intermetallic Sr2PdPtBi4 in Amm2, #38
functional: r2SCAN+rVV10
intraband plasma frequency: 3.86 eV
vF,rms: 7.16 ×10⁵ m/s
ρ0 × λ: 24.5 ×10⁻¹⁶ Ω m²
ħω_p,min: 2.35 eV
maximum Drude plasma frequency: 4.83 eV
resistivity–mean free path product along the best axis: 16.5 ×10⁻¹⁶ Ω m²

intermetallic Sr3Ag2Zn4 in C2/m, #12
functional: r2SCAN
intraband plasma frequency: 4.65 eV
vF,rms: 5.71 ×10⁵ m/s
ρ0 × λ: 14.5 ×10⁻¹⁶ Ω m²
ħω_p,min: 3.81 eV
maximum Drude plasma frequency: 5.22 eV
resistivity–mean free path product along the best axis: 11.4 ×10⁻¹⁶ Ω m²

La3Ag2Au in Cmmm
functional: r2SCAN
intraband plasma frequency: 4.55 eV
vF,rms: 5.48 ×10⁵ m/s
ρ0 × λ: 13.5 ×10⁻¹⁶ Ω m²
ħω_p,min: 4.29 eV
maximum Drude plasma frequency: 4.70 eV
resistivity–mean free path product along the best axis: 12.7 ×10⁻¹⁶ Ω m²

La6Te3SeS2 in C2/m, #12
functional: r2SCAN+rVV10
intraband plasma frequency: 2.39 eV
vF,rms: 4.37 ×10⁵ m/s
ρ0 × λ: 39.7 ×10⁻¹⁶ Ω m²
ħω_p,min: 1.26 eV
maximum Drude plasma frequency: 2.82 eV
resistivity–mean free path product along the best axis: 29.3 ×10⁻¹⁶ Ω m²

intermetallic TaAuZn2 in P4/mmm, #123
functional: r2SCAN
intraband plasma frequency: 5.26 eV
vF,rms: 7.88 ×10⁵ m/s
ρ0 × λ: 14.7 ×10⁻¹⁶ Ω m²
ħω_p,min: 4.41 eV
maximum Drude plasma frequency: 5.64 eV
resistivity–mean free path product along the best axis: 12.8 ×10⁻¹⁶ Ω m²

intermetallic HoRhZn in Pnma, #62
functional: r2SCAN
intraband plasma frequency: 4.02 eV
vF,rms: 5.02 ×10⁵ m/s
ρ0 × λ: 16.4 ×10⁻¹⁶ Ω m²
ħω_p,min: 3.08 eV
maximum Drude plasma frequency: 4.63 eV
resistivity–mean free path product along the best axis: 11.9 ×10⁻¹⁶ Ω m²

TiCo6Ga5 in Cmmm
functional: r2SCAN
intraband plasma frequency: 3.75 eV
vF,rms: 4.83 ×10⁵ m/s
ρ0 × λ: 17.3 ×10⁻¹⁶ Ω m²
ħω_p,min: 2.07 eV
maximum Drude plasma frequency: 4.55 eV
resistivity–mean free path product along the best axis: 11.8 ×10⁻¹⁶ Ω m²

Hf3Pd2Zn4 in C2/m
functional: r2SCAN
intraband plasma frequency: 4.04 eV
vF,rms: 4.54 ×10⁵ m/s
ρ0 × λ: 14.8 ×10⁻¹⁶ Ω m²
ħω_p,min: 3.28 eV
maximum Drude plasma frequency: 5.23 eV
resistivity–mean free path product along the best axis: 9.20 ×10⁻¹⁶ Ω m²

HfZrCSb in P63mc
functional: r2SCAN
intraband plasma frequency: 5.04 eV
vF,rms: 6.14 ×10⁵ m/s
ρ0 × λ: 12.3 ×10⁻¹⁶ Ω m²
ħω_p,min: 4.21 eV
maximum Drude plasma frequency: 5.41 eV
resistivity–mean free path product along the best axis: 10.6 ×10⁻¹⁶ Ω m²

intermetallic Mg2HfRh4Ga in P4/mmm, #123
functional: r2SCAN
intraband plasma frequency: 4.12 eV
vF,rms: 6.68 ×10⁵ m/s
ρ0 × λ: 22.4 ×10⁻¹⁶ Ω m²
ħω_p,min: 3.97 eV
maximum Drude plasma frequency: 4.41 eV
resistivity–mean free path product along the best axis: 19.5 ×10⁻¹⁶ Ω m²

intermetallic Sc3RhGa5 in P-62m, #189
functional: r2SCAN
intraband plasma frequency: 3.29 eV
vF,rms: 4.99 ×10⁵ m/s
ρ0 × λ: 23.6 ×10⁻¹⁶ Ω m²
ħω_p,min: 3.28 eV
maximum Drude plasma frequency: 3.31 eV
resistivity–mean free path product along the best axis: 22.9 ×10⁻¹⁶ Ω m²

intermetallic YNi3Al9 in R32, #155
functional: r2SCAN
intraband plasma frequency: 3.27 eV
vF,rms: 6.24 ×10⁵ m/s
ρ0 × λ: 29.9 ×10⁻¹⁶ Ω m²
ħω_p,min: 2.94 eV
maximum Drude plasma frequency: 3.42 eV
resistivity–mean free path product along the best axis: 27.5 ×10⁻¹⁶ Ω m²

ZrVNi in Amm2
functional: r2SCAN
intraband plasma frequency: 1.94 eV
vF,rms: 1.47 ×10⁵ m/s
ρ0 × λ: 21.4 ×10⁻¹⁶ Ω m²
ħω_p,min: 1.76 eV
maximum Drude plasma frequency: 2.10 eV
resistivity–mean free path product along the best axis: 18.2 ×10⁻¹⁶ Ω m²

Mg7Ga in I4/mmm
functional: r2SCAN
intraband plasma frequency: 6.96 eV
vF,rms: 10.7 ×10⁵ m/s
ρ0 × λ: 11.2 ×10⁻¹⁶ Ω m²
ħω_p,min: 6.27 eV
maximum Drude plasma frequency: 7.29 eV
resistivity–mean free path product along the best axis: 10.2 ×10⁻¹⁶ Ω m²

Ca3In2Ge4 (calcium indium germanide) in C2/m, #12
functional: r2SCAN
intraband plasma frequency: 1.55 eV
vF,rms: 4.28 ×10⁵ m/s
ρ0 × λ: 96.8 ×10⁻¹⁶ Ω m²
ħω_p,min: 0.65 eV
maximum Drude plasma frequency: 2.27 eV
resistivity–mean free path product along the best axis: 52.4 ×10⁻¹⁶ Ω m²

B2 GaCo in Pm-3m, #221
functional: r2SCAN
intraband plasma frequency: 4.61 eV
vF,rms: 5.49 ×10⁵ m/s
ρ0 × λ: 13.4 ×10⁻¹⁶ Ω m²